We ran DFT (r2SCAN) on the (110) surface plane of Ba3Mg4La in P4/mmm, No. 123 (thickness t = 5.9 Å) and found that its density of states N(E) averaged over approximately EF ± 0.2 eV is 1.250 states/eV per atom.

We ran r2SCAN+SOC on the (100) surface plane of TaAu5 in C2/m, No. 12 (thickness t = 17.9 Å) and found that its density of states N(E) averaged over approximately EF ± 0.2 eV is 0.436 states/eV per atom.